Computed values

| Compound | Symmetry | Case | Method | Remark | Result |
|---|---|---|---|---|---|
| CdZn3S4 | P3m1 | (11-20) surface, 9.8 Å film | DFT-PBE | - | electron affinity 3.96 eV |
| (110)-oriented lanthanum monoxide surface | No. 225 | 7.2 Å slab | DFT-PBEsol | - | density of states within about 0.2 eV of the Fermi energy 0.785 states/eV per atom |
| Co₃IrC | No. 221 | - | DFT-PBE | - | cell volume per atom 10.8 Å³/atom |
| (100)-oriented BVS₄ surface | No. 82 | 5.1 Å slab | DFT-HSE06 | - | IP 6.42 eV |
| tungstyl chloride | No. 26 | 2D form, 1 layer thick | rev-vdW-DF2 | - | cleaving energy 0.08 J/m^2 |
| (101̄0)-oriented Rb₂LiRhCl₆ surface | No. 164 | 17.9 Å slab | PBE0@PBE | - | electron affinity 2.66 eV |
| MnCrAl₂O₄Cl₄ | No. 42 | 2D form, 1 layer thick | rVV10 | - | mean NN distance 2.050 angstrom; distance between the outermost atomic planes 5.132 angstrom; lattice parameter a 6.502 angstrom; b-axis length 7.429 angstrom |
| TaNbC | No. 12 | neutral vacant C site (VC), 24-atom supercell at +1.5% (112̄0) epitaxial strain | DFT-PBE | - | avg. 1NN radial relaxation around the defect (+ outward, − inward) 0.033 angstrom; max. displacement of host atoms 0.118 angstrom |
| arsenious sulfide | - | 2D form | DFT-PBEsol | - | IP 5.75 eV |
| CrB4 | Immm | (110) surface, 9.7 Å film | DFT-r2SCAN | - | density of states within about 0.2 eV of the Fermi energy 0.315 states/eV per atom |
| (112̄0)-oriented ZrSiC₂ surface | No. 156 | 6.6 Å slab | DFT-PBE | doubtful: the cells may differ in a second way, such as a distortion that only some of them made, so their differences needn't come from the stated change | calculated minimum direct band gap 0.697 eV |
| Ta2WMo2 | Fmmm | (010) surface, 4.6 Å film | DFT-PBE | - | density of states within about 0.2 eV of the Fermi energy 1.213 states/eV per atom |
| ordered As₂S₁.₅Se₁.₅ | No. 8 | 2D form, 1 layer thick | DFT (LDA) | doubtful | IP 5.44 eV |
| Hf₂AsO₂Br | No. 4 | - | MACE-MPA-0+D3(BJ) (machine-learned potential) | - | Debye temperature from elastic wave velocities 283.7 K |
| CuPt-ordered Ga₀.₅Al₀.₅As | No. 160 | In incorporated on the Al sublattice (InAl), 1 out of 7 | DFT-r2SCAN | - | calculated width of the largest electronic gap close to EF 1.224 eV; calculated E_LUMO − E_HOMO 1.224 eV |
| K₄CdAs₂ | No. 166 | Ba incorporated on the K sublattice (BaK) (10-fold site), 1 out of 16 | DFT-PBEsol | doubtful | substitution energy E_sub -0.53 eV |
| YTaC2 | R-3m | (10-10) surface, 5.6 Å film | PET-OMAD-S (machine-learned potential) | - | E_surf 3.01 J/m^2 |
| (111)-oriented diamond cubic elemental silicon surface | No. 227 | film thickness: 15.8 Å, termination: H | DFT-PBEsol | - | IP 4.70 eV |
| Hf₂ZrS₆ | No. 12 | 2D form, 1 layer thick | optB88-vdW | - | IP 6.78 eV |
| (112̄0)-oriented CoPtCu surface | No. 156 | 5.3 Å slab | EAM (force field) | - | E_surf 2.42 J/m^2 |
| Fe₃Ge | No. 221 | neutral vacant Fe site (VFe), 32-site supercell, μ_Fe at the Fe-rich limit | PET-OMat-S (machine-learned potential) | - | defect formation enthalpy ΔHf 1.11 eV |
| InTe | I4/mcm | (101) surface, 8.1 Å film | DFT-PBEsol | - | mean NN distance 2.872 angstrom; film thickness measured between the outermost atomic centers 6.230 angstrom; shortest nearest-neighbor distance 2.658 angstrom |
| TiCoPtAl | No. 47 | - | DFT-PBEsol | - | bulk elastic modulus 201 GPa |
| tungsten sulfide selenide | No. 12 | 2D form, 2 monolayers | PBE+D3(BJ) | - | cleaving energy 0.57 J/m^2 |